DFT results

Q: What does HSE06 give for the Σ5 (001) twist grain boundary in rock-salt MgO (remark: from thin grains and few k-points, so it can be tenths of an eV off)?
A: The calculated bandgap is 5.49 eV, the highest filled level measured from the bulk valence band maximum is 0.13 eV and the lowest unoccupied level minus the bulk CBM is -0.93 eV.

Task: estimate the HSE06 result for the Σ51 (551)[1-10] symmetric tilt grain boundary in diamond-cubic Si (remark: from thin grains and few k-points, so it can be tenths of an eV off).
Answer: calculated bandgap 1.04 eV, highest filled level measured from the bulk valence band maximum -0.01 eV and lowest unoccupied level minus the bulk CBM -0.11 eV

Task: estimate the r2SCAN result for hexagonal aluminum nitride (AlN) (#186) (hexagonal wurtzite, one-dimensional strain perpendicular to (11-20), lateral cell dimensions kept constant) (remark: on a k-mesh that may miss the band edges).
Answer: calculated band gap at 0% tensile strain 4.93 eV, calculated band gap at 1.2% tensile strain 4.79 eV, calculated band gap at 3% tensile strain 4.58 eV, calculated band gap at 6% tensile strain 4.23 eV, calculated band gap at 9% tensile strain 3.89 eV and calculated band gap at 12% tensile strain 3.58 eV

Task: estimate the r2SCAN result for the Σ35 (513)[11-2] symmetric tilt grain boundary in diamond-cubic Ge (remark: from thin grains and few k-points, so it can be tenths of an eV off).
Answer: calculated bandgap 0.80 eV

Q: What does HSE06 give for the Σ = 3 (55-7)/(-1-13) asymmetrical tilt boundary about [1-10] in carbon with the diamond cubic structure (remark: from thin grains and few k-points, so it can be tenths of an eV off; a lower structure may exist; may depend on the cell's size)?
A: The calculated bandgap is 5.51 eV, the highest filled level measured from the bulk valence band maximum is -0.30 eV and the lowest unoccupied level minus the bulk CBM is -0.14 eV.

Q: What does HSE06 on r2SCAN geometries give for Si3N4 (P63/m) (β-Si3N4-type structure, in tension along [10-10], other stresses relaxed) (remark: on a coarse k-mesh that may miss the band edges)?
A: The Eg at the highest stress reached with r2SCAN is 2.72 eV.

Q: What does r2SCAN give for cubic gallium arsenide (GaAs) (#216) (shear plane (111), shear direction [11-2], remaining stresses zero) (remark: on a k-mesh that may miss the band edges)?
A: The calculated band gap at 0% shear strain is 0.91 eV, the calculated band gap at 1.4% shear strain is 0.86 eV, the calculated band gap at 3.5% shear strain is 0.79 eV, the calculated band gap at 7% shear strain is 0.67 eV, the calculated band gap at 10.5% shear strain is 0.56 eV and the calculated band gap at 14% shear strain is 0.48 eV.

Task: estimate the r2SCAN result for an ordered alloy formed by replacing 1 out of every 8 P atoms with S in indium phosphide (InP) (#216) (electrically neutral F-43m cell of In8P7S, shear loading along [11-2] on (111), fully relaxed apart from the imposed shear) (remark: on a k-mesh that may miss the band edges).
Answer: calculated HOMO–LUMO gap under 17.5% shear strain (zero if the impurity introduces free carriers) 0.00 eV, calculated HOMO–LUMO gap under 21% shear strain (zero if the impurity introduces free carriers) 0.00 eV, calculated HOMO–LUMO gap under 24.5% shear strain (zero if the impurity introduces free carriers) 0.00 eV, calculated HOMO–LUMO gap under 28% shear strain (zero if the impurity introduces free carriers) 0.00 eV, calculated HOMO–LUMO gap under 31.5% shear strain (zero if the impurity introduces free carriers) 0.00 eV and calculated HOMO–LUMO gap under 35% shear strain (zero if the impurity introduces free carriers) 0.00 eV

Q: What does HSE06 give for the (-301) twin boundary in the monoclinic phase of HfO2 (remark: from thin grains and few k-points, so it can be tenths of an eV off; the two grains' band edges are offset, which narrows the gap; a lower structure may exist)?
A: The calculated bandgap is 5.21 eV, the highest filled level measured from the bulk valence band maximum is 0.23 eV and the lowest unoccupied level minus the bulk CBM is -0.01 eV.

Q: What does r2SCAN give for cubic cerium oxide (CeO2) (#225) (fluorite structure, (001)[110] shear, other stress components relaxed) (remark: on a k-mesh that may miss the band edges)?
A: The calculated band gap at 0% shear strain is 2.16 eV, the calculated band gap at 1.4% shear strain is 2.15 eV, the calculated band gap at 3.5% shear strain is 2.14 eV, the calculated band gap at 7% shear strain is 2.14 eV, the calculated band gap at 10.5% shear strain is 2.15 eV and the calculated band gap at 14% shear strain is 2.17 eV.

Q: What does HSE06 on r2SCAN geometries give for Ga2O3 (C2/m) (β-gallia-type structure, axes b < c < a, β = 104°, in biaxial tension in (100), equal strains in the plane, free along its normal) (remark: past the first instability in r2SCAN; on a coarse k-mesh that may miss the band edges)?
A: The Eg at the highest stress reached with r2SCAN is 3.61 eV.

Q: What does r2SCAN give for cubic calcium fluoride (CaF2) (#225) (CaF2 prototype, tensile axis ∥ [110], all other σij = 0) (remark: on a k-mesh that may miss the band edges)?
A: The calculated band gap at 0% tensile strain is 8.04 eV, the calculated band gap at 1% tensile strain is 8.00 eV, the calculated band gap at 2.5% tensile strain is 7.94 eV, the calculated band gap at 5% tensile strain is 7.84 eV, the calculated band gap at 7.5% tensile strain is 7.73 eV and the calculated band gap at 10% tensile strain is 7.62 eV.

Task: estimate the HSE06 on r2SCAN geometries result for tetragonal zirconium oxide (ZrO2) (#137) (tetragonal structure, in tension along [001], other stresses relaxed) (remark: past the first instability in r2SCAN; on a coarse k-mesh that may miss the band edges).
Answer: Eg at the highest stress reached with r2SCAN 6.04 eV

Task: estimate the r2SCAN result for rhombohedral lithium tantalum oxide (LiTaO3) (#161) (LiNbO3-type, uniaxial tension along [2-1-10], other stress components relaxed) (remark: on a k-mesh that may miss the band edges).
Answer: calculated band gap at 8.8% tensile strain 4.14 eV, calculated band gap at 10% tensile strain 4.13 eV, calculated band gap at 12.5% tensile strain 4.09 eV and calculated band gap at 15% tensile strain 4.09 eV

Task: estimate the r2SCAN result for cleavage on the (210) plane of NaCl (Fm-3m) (cut between atomic planes 1.25 Å apart, with Na and Cl outermost on both sides) (remark: on a k-mesh that may miss the band edges).
Answer: calculated bandgap at a rigid opening displacement of 0.15 Å 5.96 eV, calculated bandgap at a rigid opening displacement of 0.3 Å 5.89 eV, calculated bandgap at a rigid opening displacement of 0.45 Å 5.82 eV, calculated bandgap at a rigid opening displacement of 0.56 Å 5.76 eV, calculated bandgap at a rigid opening displacement of 0.6 Å 5.74 eV and calculated bandgap at a rigid opening displacement of 0.8 Å 5.65 eV

Q: What does r2SCAN give for hexagonal CSi (#186) (4H, compression ∥ [10-10], uniaxial stress condition) (remark: on a k-mesh that may miss the band edges)?
A: The calculated band gap at 0% compressive strain is 2.61 eV, the calculated band gap at 0.8% compressive strain is 2.50 eV, the calculated band gap at 2% compressive strain is 2.34 eV, the calculated band gap at 4% compressive strain is 2.03 eV, the calculated band gap at 6% compressive strain is 1.70 eV and the calculated band gap at 8% compressive strain is 1.32 eV.